Calculated properties

Q: What does r2SCAN+rVV10 give for a 3-atom Ta cluster on W(110), with half a layer of O in threefold hollows (2×1) (lowest form found, including any reaction with the surface) (remark: it reacts with the surface, and a lower structure may well be missing)?
A: The minimum Ta-Ta interatomic distance in the cluster is 3.01 Å, the d_min to surface O is 1.87 Å, the net Bader charge of the cluster is 4.83 e, the net Hirshfeld spin moment of the cluster is 0.0 μ_B and the cluster–support adhesion energy, E_adh (gas-phase cluster fixed in the adsorbed geometry as reference, positive for binding) is 20.74 eV.